Simulation summary

DFT-PBEsol run on ZnAuPdCa (space group R3m) (remark: doubtful) finished: ρλ figure of merit for c-axis transport = 19.72 10⁻¹⁶ Ω m²
DFT-r2SCAN run on PdAgSn4 (space group P4/mmm) finished: ρλ figure of merit for c-axis transport = 10.64 10⁻¹⁶ Ω m²
DFT-r2SCAN run on Al2Zn2MgCa (space group P-3m1) finished: ρλ figure of merit for c-axis transport = 18.02 10⁻¹⁶ Ω m²
DFT-PBEsol run on Mo3TaTi2 (space group P4mm) finished: ρλ figure of merit for c-axis transport = 15.36 10⁻¹⁶ Ω m²
DFT-r2SCAN run on Pt2WMg (space group P4/mmm) finished: ρλ figure of merit for c-axis transport = 11.61 10⁻¹⁶ Ω m²
DFT-r2SCAN run on NiScGe (space group P63mc) finished: ρλ figure of merit for c-axis transport = 8.109 10⁻¹⁶ Ω m²
DFT-PBEsol run on CaAgGaAl2 (space group I4mm) finished: ρλ figure of merit for c-axis transport = 13.92 10⁻¹⁶ Ω m²
DFT-PBEsol run on TiPdSn (space group P63/mmc) finished: ρλ figure of merit for c-axis transport = 4.893 10⁻¹⁶ Ω m²
DFT-r2SCAN run on Hf4AgCu (space group P4/mmm) finished: ρλ figure of merit for c-axis transport = 35.67 10⁻¹⁶ Ω m²
DFT-r2SCAN run on Zn2LaBaGe2 (space group P-3m1), same cell size and shape as BaLaZn2Si2 finished: ρλ figure of merit for c-axis transport = 92.57 10⁻¹⁶ Ω m²
DFT-r2SCAN run on SnPt3Sr2 (space group R-3m), same cell size and shape as Sr2Rh3Sn finished: ρλ figure of merit for c-axis transport = 8.690 10⁻¹⁶ Ω m²
DFT-PBEsol run on Co2LaB2 (space group I4/mmm), under an applied pressure of 3 GPa finished: ρλ figure of merit for c-axis transport = 10.26 10⁻¹⁶ Ω m²
DFT-r2SCAN run on LaSr (space group P-3m1) finished: ρλ figure of merit for c-axis transport = 39.87 10⁻¹⁶ Ω m²
DFT-r2SCAN run on CoGe2 (space group I4/mcm) finished: ρλ figure of merit for c-axis transport = 17.24 10⁻¹⁶ Ω m²
DFT-r2SCAN run on Al3CuAgLa (space group P-6m2) finished: ρλ figure of merit for c-axis transport = 21.73 10⁻¹⁶ Ω m²
DFT-r2SCAN run on PdTa2 (space group I4/mcm) finished: ρλ figure of merit for c-axis transport = 9.416 10⁻¹⁶ Ω m², total energy with respect to the P4/nmm structure = 175.1 meV atom⁻¹
DFT-r2SCAN run on AgSb (space group I41/amd) finished: ρλ figure of merit for c-axis transport = 8.123 10⁻¹⁶ Ω m²
DFT-PBEsol run on AuMg5 (space group P4/mmm), same cell size and shape as Mg5Ni finished: ρλ figure of merit for c-axis transport = 10.35 10⁻¹⁶ Ω m²
DFT-r2SCAN run on Cu4NiRu (space group P4/mmm) finished: ρλ figure of merit for c-axis transport = 15.73 10⁻¹⁶ Ω m²
DFT-r2SCAN run on KNi2Se2 (space group I4/mmm), at 12 GPa finished: ρλ figure of merit for c-axis transport = 25.52 10⁻¹⁶ Ω m²
DFT-r2SCAN run on CuNiAs (space group P4/nmm) finished: ρλ figure of merit for c-axis transport = 9.287 10⁻¹⁶ Ω m²
DFT-r2SCAN run on IrTi2N (space group R-3m) finished: ρλ figure of merit for c-axis transport = 19.77 10⁻¹⁶ Ω m²
DFT-r2SCAN run on CaRhSi3 (space group I4mm) finished: ρλ figure of merit for c-axis transport = 13.74 10⁻¹⁶ Ω m²
DFT-r2SCAN run on PdCuAs (space group P4/nmm) finished: ρλ figure of merit for c-axis transport = 11.18 10⁻¹⁶ Ω m²